DFT results

r2SCAN gives a thin (001)-oriented layer of MoNi2 (t_film ≈ 8 Å, surface ∥ parent {0001}_hex) an electronic density of states near the Fermi level (within about 0.2 eV) of 0.859 states/eV per atom.

PBEsol gives a Pt dopant on a Pd site in trigonal Pd6S (P-31c) (1/36 substitution) a ΔE_sub of 0.16 eV.

HSE06 gives a (100)-oriented monoclinic Ta2Mo surface (C2/m) (16.0 Å thick layer) (remark: doubtful: it includes the strain energy of another functional's geometry) a surface formation energy of 3.31 J m⁻².

HSE06 gives a two-dimensional crystal of alpha-Bi2Te3 (2L) a theoretical lowest direct band-gap energy E_dir of 1.033 eV. Experiment gives bulk Bi2Te3 (R-3m) a smallest direct gap of 0.18 eV.

rVV10 gives an I dopant on a S site in 1T-TiS2 (1/18 substitution) an electronic density of states near the Fermi level (within about 0.4 eV) of 0.454 states/eV per atom.

LDA gives a (11-20)-oriented rhombohedral YNi4GaAl2 surface (R-3m) (6.0 Å thick layer) (remark: doubtful: it includes the strain energy of another functional's geometry) a surface formation energy of 1.91 J m⁻².

HISS predicts that the (100) surface of YRh2Zn2 (P4/mbm) (10.8 Å film) has a theoretical VBM–CBM gap of 0.00 eV.

PBEsol gives a neutral N self-interstitial in rhombohedral Zr3N2 (R-3c) (30-atom host supercell, N-rich regime) an energy of formation of -3.44 eV.